When monoclinic AgB$_{3}$P$_{3}$ (space group Pm, No. 6) is calculated with PBE, the density of states within about 0.2 eV of the Fermi level is 0.179 states/eV per atom. We ran PBE on fcc Ta and found that its density of states within about 0.2 eV of the Fermi level is 1.229 states/eV per atom and its mean Fermi velocity is 5.521 10⁵ m/s. We ran r2SCAN+D4 on SbGaNP (space group Pm) (+1.5% uniaxial strain along [001], other dimensions held) and found that its density of states within about 0.2 eV of the Fermi level is 0.093 states/eV per atom. When MoSn2S6 (space group C2/m) (-2% uniaxial strain along [100]) is calculated with r2SCAN+rVV10, the density of states within about 0.2 eV of the Fermi level is 0.213 states/eV per atom, the spin polarisation near the Fermi level is 43.70 % and the largest spin moment on one atom is 1.535 μB. We ran PBEsol on rhombohedral WRuC (space group R3m, No. 160) and found that its density of states within about 0.2 eV of the Fermi level is 0.612 states/eV per atom, its mean Fermi velocity is 3.395 10⁵ m/s, its Drude plasma energy (mean over directions) is 4.234 eV, its Drude plasma energy (in the basal plane) is 4.865 eV, its Drude plasma energy (along c) is 2.539 eV and its resistivity times mean free path, ρλ (mean over directions) is 10.54 10⁻¹⁶ Ω m². We ran rev-vdW-DF2 on tetragonal CrB (space group I4$_{1}$/amd, No. 141) and found that its density of states within about 0.2 eV of the Fermi level is 0.536 states/eV per atom. We ran revTPSS on MnFePd6 (space group P4/mmm) and found that its density of states within about 0.2 eV of the Fermi level is 0.702 states/eV per atom, its spin polarisation near the Fermi level is -16.25 % and its largest spin moment on one atom is 3.921 μB. When trigonal Be$_{2}$MnScSi$_{2}$ (space group P$\bar{3}$m1, No. 164) (at a pressure of 4 GPa) is calculated with PBE, the density of states within about 0.2 eV of the Fermi level is 0.415 states/eV per atom. When trigonal Co$_{3}$Cu$_{2}$ (space group P3m1, No. 156) (under biaxial strain of -2% in the (0001) plane) is calculated with PBEsol, the density of states within about 0.2 eV of the Fermi level is 0.821 states/eV per atom, the spin polarisation near the Fermi level is -58.49 % and the largest spin moment on one atom is 1.585 μB. When rhombohedral BiGaSb$_{2}$Te$_{6}$ (space group R3m, No. 160) (lattice parameters set to BiInSb$_{2}$Te$_{6}$ values) is calculated with r2SCAN+D3(BJ), the density of states within about 0.2 eV of the Fermi level is 0.097 states/eV per atom. When rhombohedral RuCo$_{3}$Si$_{4}$ (space group R3, No. 146) (under biaxial strain of +4.5% in the (10$\bar{1}$0) plane) is calculated with AM05, the density of states within about 0.2 eV of the Fermi level is 0.736 states/eV per atom and the largest spin moment on one atom is 0.001 μB. When AlB2-type NbB$_{2}$ is calculated with PBEsol, the density of states within about 0.2 eV of the Fermi level is 0.342 states/eV per atom and the mean Fermi velocity is 8.157 10⁵ m/s. When hexagonal NbSTe (space group P$\bar{6}$m2, No. 187) is calculated with LDA, the density of states within about 0.2 eV of the Fermi level is 1.081 states/eV per atom. We ran PBEsol on Pd2NiSi6 (space group Immm) and found that its density of states within about 0.2 eV of the Fermi level is 0.292 states/eV per atom. We ran PBEsol on orthorhombic Fe$_{3}$Co$_{5}$ (space group Pmm2, No. 25) (under biaxial strain of +1.6% in the (010) plane, other dimensions fixed) (remark: doubtful) and found that its density of states within about 0.2 eV of the Fermi level is 1.615 states/eV per atom, its spin polarisation near the Fermi level is 14.18 %, its largest spin moment on one atom is 1.876 μB, its energy relative to the unstrained cell is 6.559 meV/atom and its mean in-plane stress, positive in tension is 6.612 GPa. We ran PBEsol on Ba3Al2In2 (space group Immm) and found that its density of states within about 0.2 eV of the Fermi level is 1.102 states/eV per atom. When TiSi (space group Cmmm) is calculated with LDA, the density of states within about 0.2 eV of the Fermi level is 0.521 states/eV per atom. When TiNbN2 (space group P-6m2) (at 2 GPa) is calculated with PBEsol, the density of states within about 0.2 eV of the Fermi level is 0.448 states/eV per atom and the mean Fermi velocity is 3.787 10⁵ m/s. We ran PBEsol on orthorhombic PbSn (space group F222, No. 22) and found that its density of states within about 0.2 eV of the Fermi level is 0.541 states/eV per atom. When NbMo (space group Cmmm) is calculated with RPBE, the density of states within about 0.2 eV of the Fermi level is 0.619 states/eV per atom and the mean Fermi velocity is 7.678 10⁵ m/s. When simple cubic Sn (at a pressure of 8 GPa) is calculated with WC, the density of states within about 0.2 eV of the Fermi level is 0.495 states/eV per atom and the mean Fermi velocity is 13.99 10⁵ m/s. We ran PBEsol on monoclinic PtAgCu$_{4}$ (space group Pm, No. 6) (under biaxial strain of +1% in the (001) plane) and found that its density of states within about 0.2 eV of the Fermi level is 0.290 states/eV per atom, its energy relative to the unstrained cell is 2.169 meV/atom and its mean in-plane stress, positive in tension is 2.933 GPa. When CsCl-type AgCd is calculated with SCAN, the density of states within about 0.2 eV of the Fermi level is 0.246 states/eV per atom, the mean Fermi velocity is 15.71 10⁵ m/s, the shear modulus (Hill average) is 17.65 GPa, the Young's modulus (Hill average) is 49.83 GPa, the elastic constant C11 is 94.77 GPa and the elastic constant C12 is 93.53 GPa. When B2 RuAl (space group Pm-3m) is calculated with PBE, the density of states within about 0.2 eV of the Fermi level is 0.823 states/eV per atom and the mean Fermi velocity is 5.386 10⁵ m/s. We ran rev-vdW-DF2 on GeSn2C2 (space group Imm2) (at 0.5 GPa) (remark: doubtful: the average over energy may be far from the value at the Fermi level itself, and can even change the other way) and found that its density of states within about 0.2 eV of the Fermi level is 0.303 states/eV per atom. We ran r2SCAN on rhombohedral ScTiO$_{3}$ (space group R$\bar{3}$c, No. 167) and found that its density of states within about 0.2 eV of the Fermi level is 0.236 states/eV per atom, its spin polarisation near the Fermi level is 97.69 % and its largest spin moment on one atom is 0.592 μB. We ran LDA on PbSiGe2 (space group P-4m2) (-1.2% uniaxial strain along [100]) (remark: doubtful) and found that its density of states within about 0.2 eV of the Fermi level is 0.053 states/eV per atom. When Cr₂AlBi (space group No. 4) (biaxial ε∥ = +1%, (001) plane) is calculated with LDA, the density of states within about 0.2 eV of the Fermi level is 1.096 states/eV per atom, the spin polarisation near the Fermi level is 31.07 %, the largest spin moment on one atom is 0.923 μB, the energy relative to the unstrained cell is 1.633 meV/atom and the mean in-plane stress, positive in tension is 1.849 GPa. When AgPd3Zn4 (space group R-3m) (at 2 GPa) is calculated with PBE, the density of states within about 0.2 eV of the Fermi level is 0.369 states/eV per atom. We ran SCAN on In2CTe (space group R-3m) (at 1.5 GPa) and found that its density of states within about 0.2 eV of the Fermi level is 0.306 states/eV per atom and its mean Fermi velocity is 8.503 10⁵ m/s. We ran r2SCAN on trigonal RuNi$_{2}$Si$_{6}$ (space group P$\bar{3}$m1, No. 164) (+4.5% shear, axes [11$\bar{2}$0] and [1$\bar{1}$00]) and found that its density of states within about 0.2 eV of the Fermi level is 0.243 states/eV per atom, its energy relative to the unstrained cell is 5.031 meV/atom and its shear stress is 2.645 GPa. When TiMoN (space group P3m1) is calculated with TPSS, the density of states within about 0.2 eV of the Fermi level is 0.426 states/eV per atom and the mean Fermi velocity is 4.825 10⁵ m/s.